Computed values

When InGa4AlNP5 (Cm) is calculated with r2SCAN, the mean distance from In to its nearest neighbour is 2.270 Å and the mean distance from Ga to its nearest neighbour is 2.165 Å.